Simulation summary

KLiS (P63/mmc) was studied in r2SCAN, where its calculated energy band gap equals 3.37 eV.